Calculated properties

Compound & Space group & Theory & Elastic Debye temperature [K] \\
\hline
Ni₂O₆PbSn & R3 & MACE-MPA-0 (machine-learned potential) & 457.7 \\
CClO₂Si & C2/m & PBEsol & 110.6 \\
Ba₂CuO₃ & Immm & PBEsol & 330.5 \\
AsIn₅P₄ & Imm2 & PET-OMat-S+D3(BJ) (machine-learned potential) & 274.3 \\
NiAs-type scandium monotelluride & P6₃/mmc & r2SCAN & 281.9 \\
Cd₂La₃Sn₂ & Immm & MACE-MPA-0 (machine-learned potential) & 186.0 \\
Al₄GaN₅ & I4̄ & PBEsol & 825.1 \\
Sc2HfN3 & Immm & HSE06 & 729.4 \\
Ag2ZnSiS2Se2 & C2 & MACE-MPA-0 (machine-learned potential) & 216.5 \\
CsF₆HfLi & P312 & PBEsol & 193.8 \\
CaLiP & P6₃/mmc & rev-vdW-DF2 & 542.9 \\
Al₂NiTi & Cmcm & PBEsol & 530.1 \\
calcium thioaluminate (CaAl₂S₄) & I422 & HISS & 380.3 \\
AuPd2Zn & I4/mmm & PBEsol & 242.8 \\
WNiCu2 & P4mm & PBEsol & 384.6 \\
AsBi₂SbSc₄ & P2/m & PBEsol & 268.2 \\
RbLiBr2 & Immm & vdW-DF2 & 154.2 \\
Li₂S₂Sr & P3̄m1 & PBEsol & 418.3 \\
Si₆Ta₂Ti & C222 & PBEsol & 596.8 \\
AlRh₂W & P4/mmm & PBEsol & 475.2 \\
CuNbAl2 & P4/mmm & r2SCAN & 538.1 \\
AsAuSr₂ & R3̄m & PET-MAD-S 1.6 (machine-learned potential) & 186.5 \\
AsB₃GaN₃ & P3m1 & PBEsol & 756.1 \\
CdGe₂MgP₄ & I4̄ & PBEsol & 350.8 \\